Simulation summary

Within r²SCAN, Ni₆RhGe (nickel rhodium germanide) in C2/m is found to have a (ρλ)_max (worst transport axis) of 11.4 ×10⁻¹⁶ Ω m² and a transport spin polarization Pt of 64 %. Within r²SCAN, the La-Zn-Ga compound LaZn₂Ga₂ in I4/mmm is found to have a (ρλ)_max (worst transport axis) of 17.3 ×10⁻¹⁶ Ω m². Sc6GeSb2Te3 in C2/m was studied in r²SCAN, where its (ρλ)_max (worst transport axis) equals 27.1 ×10⁻¹⁶ Ω m². the Ta-Fe-Ir compound TaFeIr₂ in P4/mmm was studied in r²SCAN, where its (ρλ)_max (worst transport axis) equals 21.3 ×10⁻¹⁶ Ω m². Within r²SCAN, Cu₈Si (copper silicide) in I4/mmm is found to have a (ρλ)_max (worst transport axis) of 9.21 ×10⁻¹⁶ Ω m². Within r²SCAN, the Sr-Pt-In compound Sr₂PtIn₆ in P3̄m1 is found to have a (ρλ)_max (worst transport axis) of 18.7 ×10⁻¹⁶ Ω m². Within r²SCAN, Y₅Pd₂As (yttrium palladium arsenide) in I4/mcm is found to have a (ρλ)_max (worst transport axis) of 38.2 ×10⁻¹⁶ Ω m². Rb₂K₃TeO₆ in C2/m was studied in r²SCAN, where its (ρλ)_max (worst transport axis) equals 150 ×10⁻¹⁶ Ω m² and its transport spin polarization Pt equals -100 %. SrCuAgSi₂ (strontium copper silver silicide) in I4̄m2 was studied in r²SCAN, where its (ρλ)_max (worst transport axis) equals 15.8 ×10⁻¹⁶ Ω m². Within r²SCAN, the Zr-Co-Al compound ZrCo₆Al₅ in Cmmm is found to have a (ρλ)_max (worst transport axis) of 51.9 ×10⁻¹⁶ Ω m². the Dy-Cu-Pb compound DyCuPb in P6₃/mmc was studied in r²SCAN, where its (ρλ)_max (worst transport axis) equals 43.0 ×10⁻¹⁶ Ω m². Hf₂InSb₃ (hafnium indium antimonide) in P4̄m2 was studied in r²SCAN, where its (ρλ)_max (worst transport axis) equals 62.1 ×10⁻¹⁶ Ω m².